Crystal; Space group; System; Functional; Remark; Result
4H-SiC(0001) with 1 ML of H atop the surface Si atoms; -; "gain peak (mostly the rock of CH3 bonded to N; the 2nd highest in wavenumber of 3 such) in the infrared difference spectrum (after less before, reacting groups only, field normal to the surface, 20 cm-1 line width) of the step Si-H* + Hf(NMe2)4 → Si-Hf(NMe2)3* + HNMe2, 1.0 nm² surface cell"; r2SCAN+rVV10; the product may have lower forms; ν̃_harm 1139 cm⁻¹
wurtzite ZnO; -; zinc-site vanadium, charge +1, spin 1, about C3v symmetry, nucleus: O with 1 V at 1.91 Å and 3 Zn at 2.02 to 2.04 Å, 1.91 Å from the atom with the most spin, mean of 3 alike; HSE; -; "oxygen-17 hyperfine interaction tensor eigenvalue closest to zero 0.29 MHz; ¹⁷O A-tensor eigenvalue of intermediate magnitude 1.63 MHz; largest-magnitude principal value of the ¹⁷O hyperfine tensor 6.78 MHz; core spin-polarisation contribution to A_iso(¹⁷O) 0.56 MHz"
ZrO2 with the monoclinic P21/c structure and dual cation substitution by Ge (3.12%) and Ce (3.12%); -; fully relaxed, single Zr30GeCeO64 SQS; r2SCAN+rVV10; not checked against measurements; energy relative to the polar orthorhombic Pca2_1 phase -24.2 meV per formula unit
wurtzite AlN; P63mc; Be on Al's site next to Ge on Al's site, charge -1, spin 1/2, about Cs symmetry, nucleus: Al with 4 N at 1.86 to 1.90 Å, 3.16 Å from the atom with the most spin, mean of 2 alike; HSE; this charge is never the stable one; "²⁷Al nuclear quadrupole coupling constant (NQCC) 1.83 MHz; quadrupolar asymmetry parameter ηQ 0.52; net unpaired spin inside the atomic Voronoi polyhedron 0.011 electrons; PAW-sphere s spin population of the atom 0.001 electrons; PAW-sphere p spin population of the atom 0.002 electrons; d-projected spin magnetization within the atom's PAW sphere 0.002 electrons"
amorphous SiO2 with 4.1 OH/nm²; -; band of the antisymmetric deformation of CH3 bonded to N (2 modes per cell) at the reacting site after the step O-H* + (O)2Hf(NEtMe)2* → (O)3Hf(NEtMe)* + HNEtMe (earlier: Hf(NEtMe)4 binds at O-H and loses NEtMe as HNEtMe, then the grafted group loses NEtMe as HNEtMe to another O-H), 1.5 nm² surface cell; GGA-PBEsol; "such values missed their lab check in r2SCAN+rVV10; one small patch, and a learned potential made the glass; the product may have lower forms"; intensity-weighted harmonic frequency ΣI_iω_i/ΣI_i 1423 cm⁻¹
zircon-type HfSiO4; -; defect pair of hafnium-site titanium and oxygen-site fluorine (TiHf–FO), charge -1, spin 1, about Cs symmetry, nucleus: O with 1 Si at 1.60 Å, 1 Hf at 2.17 Å and 1 Ti at 2.19 Å, 2.19 Å from the atom with the most spin, mean of 2 alike; r2SCAN on HSE06 geometries; -; "e²qQ/h for ¹⁷O -2.58 MHz; net unpaired spin inside the atomic Voronoi polyhedron 0.024 electrons"
MoOCl4 on Si-terminated tetragonal MoSi2(112) with 5.6 preadsorbed I atoms per nm²; -; supercell area of 1.24 nm²; rev-vdW-DF2; "this method missed its lab check on clean surfaces; the surface itself rearranges; the layer rearranges into a higher form than its reference, and a lower one may exist; it may split as it lands; the search may have missed a lower arrangement of the layer; it binds differently on the clean surface"; adsorption energy penalty vs. the clean surface (positive = weaker binding) 1.55 eV
monoclinic As2Se3; -; arsenic-site tungsten (WAs), 4e site, 3-fold Se coordination, ⟨d⟩ = 2.43 Å; r2SCAN+rVV10 with HSE06 band edges; "a lower state may be missing; a charge may not be stable; a further charge may be stable"; "most positive stable charge 3 e; lower end of the stable charge-state range -3 e"
amorphous SiO2 containing one OH for every six silicon atoms (simulated as Si36O75H6); -; reaction Si-O + CH3OH → Si-OCH3 + H-O of one molecule with one Si-O bond, representative scissile bond of 1.62 Å, attacked Si center 4-fold coordinated by O, departing O 2-fold by Si with a bond angle of 128°; PBE0-D3(BJ) on r2SCAN+rVV10 geometries; "not checked against measurements; the glass is a bond-switching model"; energy of the unreacted molecule adjacent to the bond vs. the isolated molecule and guest-free glass -0.06 eV
a Si vacancy near the interface of SiO2 on relaxed Si0.5Ge0.5(001); -; 8.9 Å into the Si0.5Ge0.5 from interface 2, at a site bonded to 2 Ge + 2 Si, Fermi level at the VBM of Si0.5Ge0.5, against Si; HISS; "one site in one model; not converged with the cell's size; not checked against measurements"; formation energy (q = -1) 4.89 eV
orthorhombic TiSi2; Fddd, no. 70; substrate-free layer, 0.87 nm thick, parallel to the (111) plane, shortest axis a, longest axis c, slab of 14 atomic planes terminated by Si on both sides, cut 0.28 Å above the next Si plane, top face carrying an ordered N layer at 4.4 atoms nm⁻², at 300 K with current in the [10-1] direction; PBEsol on rescaled r2SCAN geometries; not checked against measurements; "ballistic conductance per unit width at E − EF = -0.2 eV 4.60 G₀/nm; ballistic conductance per unit width at E − EF = -0.1 eV 4.18 G₀/nm; ballistic conductance per unit width at E − EF = +0.1 eV 3.66 G₀/nm; ballistic conductance per unit width at E − EF = +0.2 eV 3.75 G₀/nm"
reaction Ni(CO)4* → Ni(CO)3* + CO* on the Al/Ni termination of NiAl(110) precovered by CH3 at 3.2 per nm²; -; supercell area of 0.94 nm²; r2SCAN+rVV10//rev-vdW-DF2; "the same calculation in rev-vdW-DF2 missed its lab check on clean surfaces' barriers; the clean surface was searched harder than the layer; the clean surface's value is doubtful"; ΔEa,app (covered − clean), with gas-phase reference states -0.03 eV
hydroxylated anatase TiO2 (001) facet with 4.7 singly coordinated OH groups per nm²; -; "surface Ti atom (bonded to 4 O, and to O of the adsorbate; 1.5 Å below the adsorbate-free surface's top heavy atom) beside reacted butanal (turned into C4H9O2 (with OH from the slab, on Ti)), θ = 0.78 nm⁻²"; HSE06 ΔSCF on r2SCAN+rVV10 geometries; "the real surface's full reconstruction is left out; other products may be lower; less sure for a transition metal in a compound"; XPS chemical shift of Ti 2p3/2 from the substrate component -0.46 eV
Si(111) with one Br bonded to every outermost Si atom; -; etch step (*Si)3SiBr + F(g) → Si-F-Si, with the radical bridging the two atoms whose bond has parted (F• breaking the Si-Si back bond), 1.15 nm² supercell; RPBE//r2SCAN+rVV10; "not checked against measurements; its electronic state is in doubt"; reaction energy referenced to the separated reactants -1.82 eV
amorphous In-Ga-Zn oxide (In:Ga:Zn = 1:1:4); -; "Zn atom (neighbours O at 1.92, 2.00 and 2.02 Å; H at 1.67 Å; nearest metal Zn at 2.86 Å; 1.67 Å from the defect) at interstitial H (charge -1; as H on metal; nearest metals Zn at 1.7 Å, In at 2.0 Å, Zn at 2.8 Å, In at 3.3 Å and Zn at 3.4 Å)"; LAK ΔSCF on r2SCAN geometries; "not checked against measurements; a learned potential made the glass; usually not the lowest form at this charge; without the cell's charged background, about 0.2 eV higher per unit of positive charge"; Zn 2p core-level binding energy shift relative to the Zn average in the defect-free film 0.14 eV
gaseous SiCl2(C2H4); -; name: dichloro(ethylene)silicon; G0W0@ωB97X-D3(BJ)//ωB97X-D3(BJ); -; "EB of occupied level 7 (numbered from the HOMO, degenerate levels grouped) 13.5 eV; EB of occupied level 8 (numbered from the HOMO, degenerate levels grouped) 14.2 eV; EB of occupied level 9 (numbered from the HOMO, degenerate levels grouped) 15.3 eV; EB of occupied level 10 (numbered from the HOMO, degenerate levels grouped) 16.2 eV; EB of occupied level 11 (numbered from the HOMO, degenerate levels grouped) 17.4 eV"
C2H2 adsorbed on Al/Cu-terminated η2-CuAl(001) (axes b < c < a); -; -; detailed balance with unit sticking on optB88-vdW//rev-vdW-DF2; the same calculation in rev-vdW-DF2 missed its lab check on binding energies; "log10 k_des (s⁻¹) at 200 °C -5.9; log10 k_des (s⁻¹) at 300 °C -2.0; log10 k_des (s⁻¹) at 400 °C 0.7"
near-interfacial nitrogen vacancy in the SiO2/GaN(1-100) system; -; 6.2 Å deep in GaN, measured from interface 1, 4-fold coordinated by Ga; r²SCAN; "one site in one model; the same calculation in HSE06 missed its lab check"; "U_eff (q = +2) -0.01 eV; U_eff (q = +1) 2.38 eV; U_eff (q = 0) 0.23 eV"
InGaZnO4 in the amorphous phase; -; "O atom (bonded to 2 Ga and 1 Zn; 3.84 Å from the defect) at an O vacancy with one H 3.5 Å away (charge -1; as H on metal; the missing O was bonded to 3 In and 1 Ga; the metals nearest to the vacant site are In at 1.6 Å, In at 1.8 Å, In at 2.2 Å, Zn at 3.5 Å and Ga at 3.6 Å)"; LAK on r2SCAN geometries; "such values missed their lab check; a learned potential made the glass; metals trap two of the electrons, and in HSE06 such forms are almost never as stable as charge +1"; ¹⁷O NMR quadrupolar coupling parameter C_Q 5.60 MHz
isolated N adatom on Zr(0001); -; -; transition-state theory on RPBE with PBEsol's prefactor; "the same calculation in r2SCAN+rVV10 missed its lab check on barriers; the adatom is metastable, as it's lower once it enters or rearranges the surface; the program warned about an electronic state; the slab's magnetism may be an artefact"; "rate constant k_hop(25 °C) per path, easiest direction 0.0024 s⁻¹; rate constant k_hop(100 °C) per path, easiest direction 3.5 s⁻¹; rate constant k_hop(250 °C) per path, easiest direction 14000 s⁻¹; rate constant k_hop(400 °C) per path, easiest direction 1.5e+06 s⁻¹"
an O dangling bond (backed by two Hf) near the interface of amorphous HfO2 on monolayer WS2; -; 1.2 Å into the amorphous HfO2 from interface 2; TASK; "one site in one model; a metastable level in HSE06; the defect moves or rebonds away from this site; the same calculation in HSE06 missed its lab check"; trap level Et(+1/0) measured from EV of the WS2 monolayer 0.14 eV
aqueous cleavage of the Hf-N bond of Hf(NH2)3-NHHf(NH2)3 (a cluster model of a nitrogen-rich nitride of Hf) by HF2⁻; -; 3 extra explicit H2O, [etchant] = 1 M, incoming ligand coordinates to the metal first; ωB97M-V/SMD//B3LYP-D4; "this method missed its lab check; includes the metal's uptake of water; the metal may hold too few waters; forms with a further bridge, which can be much lower, were left out"; "TS4 electronic energy for the H-transfer step referenced to the reactants at infinite separation -524.0 kJ/mol; electronic energy of the fourth intermediate relative to the separated reactants (with the bond whole and a new group other than water on the metal) -551.3 kJ/mol; electronic energy change from the separated reactants to the fifth transition state (hafnium–nitrogen bond cleavage) -516.1 kJ/mol"
monoclinic ScAl7N8; Cm, no. 8; interstitial manganese (Mn(i)), ordered alloy; HSE; "a lower state may be missing; this method missed its lab check"; "most positive stable charge 4 e; lower end of the stable charge-state range -1 e"
hydrogen-terminated germanium (111) with one Ge-H bond per top-layer atom; -; etch step (*Ge)3Ge(OH) + H2O(g) + NH3(g) → (*Ge)2Ge(OH)2 + *GeH + NH3(g) (H2O breaking the Ge-Ge back bond, with NH3 as the proton's relay), cell area 1.25 nm²; HSE06-D3(BJ)//r2SCAN+rVV10 with a ωB97M-V cluster correction; not checked against measurements; "E_coads (both molecules before reaction, negative when bound) -0.82 eV; E_rxn (non-interacting products minus non-interacting reactants) 0.77 eV; adsorbed product complex energy with respect to the isolated reactants 0.54 eV; desorption energy E_des of the volatile product 0.23 eV"
monoclinic HfO2; P2_1/c, no. 14; defect pair of hafnium-site lutetium and hafnium-site indium (LuHf–InHf), charge -1, spin 1/2, about C1 symmetry, nucleus: Hf with 7 O at 2.05 to 2.21 Å, 2.1 Å from the atom with the most spin; PBEsol on HSE06 geometries; "this charge is never the stable one; the isotropic part lacks core polarization"; "A_iso(¹⁷⁷Hf) -15.5 MHz; ¹⁷⁷Hf anisotropic hyperfine parameter b (A∥ = a + 2b) -0.42 MHz"
amorphous oxide with a metal composition of In:Ga:Zn = 2:1:2; -; "O atom (neighbours Ga at 1.93 Å (which has 3 O), In at 2.06 Å (5 O), In at 2.08 Å (4 O); 2.99 Å from the defect) at an O vacancy (charge 0; the missing O was bonded to 1 In, 1 Ga and 1 Zn; nearest metals Ga at 1.7 Å, Zn at 1.8 Å, Zn at 2.6 Å, In at 2.9 Å and Ga at 3.7 Å)"; r2SCAN ΔSCF; "not checked against measurements; a learned potential made the glass"; O 1s core-level binding energy shift relative to the O average in the defect-free film -0.04 eV
a-In-Zn-O (cation ratio In:Zn = 1:2); -; "In atom (bonded to 6 O; 2.25 Å from the defect) at an O vacancy with two H 4.1 and 4.2 Å away (charge 0; as two H on metals; the missing O was bonded to 4 In; the metals nearest to the vacant site are In at 2.3 Å, In at 2.6 Å, In at 2.6 Å, In at 2.8 Å and Zn at 3.0 Å)"; LAK on r2SCAN geometries; "such values missed their lab check, which had only other elements; a learned potential made the glass"; C_Q (e²qQ/h) of ¹¹⁵In -130 MHz
NH2/NH-terminated β-Si3N4(0001) (6.0 NH2 nm⁻², 6.0 NH nm⁻²); -; band of the umbrella of CH3 bonded to C (one mode per cell) at the reacting site after the step N-H* + Si(nPr)(OMe)3 → N-Si(nPr)(OMe)2* + MeOH, 1.5 nm² surface cell; rev-vdW-DF2; "not checked against measurements; the product may have lower forms"; absolute IR intensity A per cell (E-field perpendicular to the surface) 1.2 km/mol
cubic W; Im-3m, no. 229; chromium atoms randomly occupying tungsten lattice sites, 6.0 defects per 100 lattice sites; GGA-PBEsol; -; "ρ_calc 19.1 g/cm^3; volumetric strain with respect to the ideal crystal with an equal number of sites (error bar of at least 0.5 percentage points) -1.6 %"
RuAl(110)/w-ZnO(0001)/RuAl(110) heterostructure under short-circuit boundary conditions; -; 8-cation-layer film, RuAl (CsCl structure) strained to the film lattice, abrupt monodomain model, polarization pointing from the first layer to the last; r2SCAN+rVV10; "not checked against measurements; the electrode is strained by up to 6.2%; an electrode reconstructed"; "Fermi-level density of states of cation layer 1 0.030 per eV per cation; Fermi-level density of states of cation layer 2 0.0038 per eV per cation; Fermi-level density of states of cation layer 3 0.0019 per eV per cation; Fermi-level density of states of cation layer 4 0.0013 per eV per cation; Fermi-level density of states of cation layer 5 0.00085 per eV per cation; Fermi-level density of states of cation layer 6 0.0017 per eV per cation"
layered hexagonal (held flat) AlN with Zn on 8.33% of the cation sites and Sn on 8.33% of the cation sites; -; stress-free, one quasi-random Al40Zn4Sn4N48 cell; r²SCAN; not checked against measurements; energy relative to the wurtzite phase 269.1 meV per formula unit
gas-phase ion-pair formation e⁻ + SbH(NEtMe)2 → SbH(NEtMe)⁻ + NEtMe⁺ (rearranged) + e⁻; -; -; ωB97M-V//ωB97X-D3(BJ); not checked against measurements; reaction threshold energy from thermochemistry at 0 K 6.15 eV